Computed values

With DFT (LDA), we obtain for beryllium monoxide [#225] a calculated lowest direct bandgap of 8.868 eV. In experiments on BeO (wurtzite, P63mc), the band gap is 10.5 eV (approximate value).
With DFT-r2SCAN, we obtain for NiAl₄ [#87] (-1.2% isotropic strain within the (001) plane) a strain perpendicular to the (001) plane of 0.922 %.
With HSE03, we obtain for Y₂W [#139] (under 8 GPa) (remark: without LO-TO splitting) a highest phonon wavenumber at q = 0 (without LO–TO splitting) of 200 cm-1.
With vdW-DF-cx, we obtain for Sc₃Ir₂Ag₃ [#189] a density of states within about 0.2 eV of the Fermi energy of 0.467 states/eV per atom.
With DFT-PBEsol, we obtain for CrAl [Fd-3m] a formation energy per atom of -0.08 eV atom⁻¹.
With DFT-r2SCAN, we obtain for Mg2ScAl [I4/mmm] (on the lattice of Mg2ScZn) a calculated E_gap of 0.00 eV.
With DFT-r2SCAN, we obtain for BiAsS [#62] a formation energy per atom of -0.18 eV atom⁻¹.
With WC, we obtain for Mn₃Ge [#221] (+3% uniaxial deformation along [001], cell otherwise fixed) an orbital magnetic moment μL of the most magnetic species of 0.021 μ_B, a strain-induced change in total energy of 7.794 meV atom⁻¹ and an axial stress under uniaxial loading (tensile positive) of 6.787 GPa.
Calculations on Sc₃CoAu₂ [#123] with MACE-MPA-0 (machine-learned potential) yield an elastic modulus C44 of 42.47 GPa, a Poisson's ratio νH in the Hill approximation of 0.316, a longitudinal wave speed cL in a polycrystal of 4.014 km s⁻¹, a speed of sound (shear waves, polycrystal) of 2.081 km s⁻¹ and a θD from elastic constants of 263.8 K.
Calculations on InAlPAs [P3m1] with WC yield a calculated lowest direct bandgap of 1.100 eV.
Calculations on PtCo₃Ge₂ [#187] with LAK yield a magnetization M of 0.68 Bohr magnetons per atom.
Calculations on PbZrO3 [Amm2] (+1.5% uniaxial strain along [001]) with r2SCAN+SOC yield a CBM effective mass of 0.40 m_e.